Calculated properties

| Compound | Space group | System | Theory | Remark | Highest zone-center phonon frequency [cm⁻¹] |
|---|---|---|---|---|---|
| Hf1 Mo1 S3 Te1 | P3m1, no. 156 | 1 GPa | rVV10 | without LO-TO splitting | 411 |